DFT results

the gas-phase abstraction Ir(EtCp)(CO)2 + OH → Ir(cyclo[C(CHCH3)CHCHCHCH])(CO)2 + H2O
functional: ωB97X-D3(BJ)
q_Ir (Hirshfeld, product 1): 0.05 e
O-H distance (new bond, second product): 0.96 Å
MBO(O–H) for the new bond in the second product: 1.00
q(O) (Hirshfeld, second product): -0.33 e